compound; space group; system; functional; remark; surface energy σ [J/m2]
Ca1 Ge3; I4/mmm, tetragonal; (101) facet, 12.6 Å film; r2SCAN+rVV10; -; 0.8
PdAg2; Pnma; (001) surface, 4.5 Å film; r2SCAN; -; 1.2
Cs3 F1 H2; Immm, orthorhombic; (001) facet, 13.0 Å film; BLYP; -; 0.2
HfTa5Mo4; P4/mmm; (101) surface, 12.6 Å film; HISS; doubtful: it includes the strain energy of another functional's geometry; 3.1
Na2 Pt1 Se2; Cmc2₁, orthorhombic; (100) facet, 5.6 Å film; PBEsol; -; 1.0
C3 Hf2 Nb1; P-3m1, trigonal; (10-10) facet, 8.4 Å film; r2SCAN+SOC; doubtful: it includes the strain energy of another functional's geometry; 3.7
Li1 O6 Ru1 Sr2; I4/m, tetragonal; (100) facet, 10.9 Å film; HSE06; doubtful: it includes the strain energy of another functional's geometry; 0.4
As1 Hf1 Rh1; P-62m, hexagonal; (10-10) facet, 17.2 Å film; PBEsol; -; 2.1
LaAuInGa2; Imm2; (100) surface, 8.7 Å film; r2SCAN+D3(BJ); doubtful: it includes the strain energy of another functional's geometry; 1.2
Ba3Pd2Ga2; Immm; (100) surface, 8.7 Å film; PET-OMAD-S (machine-learned potential); -; 0.6
Y3IrAu2In3; P-62m; (10-10) surface, 19.8 Å film; LDA (VWN); doubtful: it includes the strain energy of another functional's geometry; 1.5
Al4 Co1 Rh5; P4/mmm, tetragonal; (110) facet, 4.2 Å film; vdW-DF; doubtful: it includes the strain energy of another functional's geometry; 1.8
Al1 Ge2 In1 Sr1; P3m1, trigonal; (11-20) facet, 8.7 Å film; PET-MAD-S 1.6 (machine-learned potential); -; 0.8
Ga1 In6 Sn2; C2/m, monoclinic; (001) facet, 10.1 Å film; mBEEF; doubtful: it includes the strain energy of another functional's geometry; 0.3
Mg5 Se4 Te1; I-4m2, tetragonal; (100) facet, 8.6 Å film; PET-MAD-S 1.6 (machine-learned potential); -; 0.5
Au2 Sc1 Zn1; Fm-3m, cubic; (110) facet, 4.6 Å film; PET-MAD-S 1.6 (machine-learned potential); -; 1.1
TiNiGe2; P4/nmm; (101) surface, 10.1 Å film; AM05; doubtful: it includes the strain energy of another functional's geometry; 1.8
Ag4Al7; C2/m; (001) surface, 6.6 Å film; r2SCAN; -; 1.0
C1 Ge1 Nb1 Zr1; P-3m1, trigonal; (11-20) facet, 4.9 Å film; PBEsol; -; 2.4
Ga2 In1 La4; R-3m, rhombohedral; (10-11) facet, 8.9 Å film; PET-OMat-S (machine-learned potential); -; 0.7
Hg1 Pt1; P4/mmm, tetragonal; (110) facet, 4.2 Å film; WC; doubtful: it includes the strain energy of another functional's geometry; 1.6
As2 Au1 Ba2 Cu1; P-6m2, hexagonal; (11-20) facet, 4.4 Å film; HSE06; doubtful: it includes the strain energy of another functional's geometry; 0.6
α-sodium monouranate; -; (100) facet, 5.7 Å film; PBEsol; -; 0.5
Al2 Au1 La1 Pt1; P4/nmm, tetragonal; (100) facet, 6.6 Å film; GAM; doubtful: it includes the strain energy of another functional's geometry; 1.2
PbAl2ZrO6; P-3m1; (10-10) surface, 9.0 Å film; PBEsol; -; 0.4
Sc8 Y1; I4/mmm, tetragonal; (110) facet, 6.9 Å film; PET-OMat-S (machine-learned potential); -; 1.0
FeCo2Al3; P4/mmm; (110) surface, 8.0 Å film; GAM; doubtful: it includes the strain energy of another functional's geometry; 2.5
Co2 Cr1 Ir1; Cmcm, orthorhombic; (001) facet, 8.0 Å film; PET-OMat-S (machine-learned potential); -; 2.5
barium vanadium sulfide; C222₁, orthorhombic; (110) facet, 22.9 Å film; r2SCAN+D3(BJ); doubtful: it includes the strain energy of another functional's geometry; 0.4
scheelite lutetium orthovanadate; -; (101) facet, 9.0 Å film; r2SCAN+D3(BJ)-ATM; doubtful: it includes the strain energy of another functional's geometry; 1.3
TiV2C; Cmcm; (010) surface, 4.3 Å film; r2SCAN; -; 2.7
Al3 Ni1 Sc3 Si2; P-62m, hexagonal; (10-10) facet, 11.3 Å film; HISS; doubtful: it includes the strain energy of another functional's geometry; 1.4